Within r²SCAN on HSE06 geometries, substitutional Zr on the Al site next to an Al monovacancy in AlN (aluminum nitride) (charge +1, spin 3/2, about Cs symmetry, nucleus: Al with 4 N at 1.88 to 1.89 Å, 1.89 Å from the atom with the most spin, mean of 2 alike) (remark: the ground state is unsure; the isotropic part lacks core polarization) is found to have an isotropic hyperfine parameter a for ²⁷Al of -8.81 MHz and an axial part b of the aluminum-27 hyperfine interaction (A∥ = A_iso + 2b) of 0.40 MHz.
Substitutional Be on the Al site in corundum (alumina) (charge +2, spin 3/2, about C3 symmetry, nucleus: Al with 6 O at 1.83 to 2.00 Å, 2.0 Å from the atom with the most spin) was studied in DD-PBE0 on HSE06 geometries (remark: the isotropic part lacks core polarization), where its isotropic hyperfine parameter a for ²⁷Al equals -13.0 MHz and its axial part b of the aluminum-27 hyperfine interaction (A∥ = A_iso + 2b) equals -0.05 MHz.